| Crystal | System | Functional | Remark | log10 A (s⁻¹), reaction from the adsorbed state, 250 °C | lg(k/s⁻¹) for the reaction starting from the adsorbed state, 250 °C |
|---|---|---|---|---|---|
| methylated amorphous SiO2 as a model for SiOCH, with 2.8 Si–CH3 nm⁻² and 1.4 OH nm⁻² | reaction RuCpEt(CO)2 → Ru(C5H5)Et(CO)* + CO (RuCpEt(CO)2 = dicarbonyl(cyclopentadienyl)(ethyl)ruthenium) at a full inhibitor layer of acetic acid (bound by AcOH + OH* → C2H3O2* + H2O; 0.7 per nm²), A = 1.45 nm², P = 10 Pa | transition-state theory on r2SCAN+rVV10 | not checked against measurements; from a constrained structure, not a true saddle; one patch of a glass that a learned potential made; the slab may have a lower form; with estimated vibrations | 12.4 | -8.8 |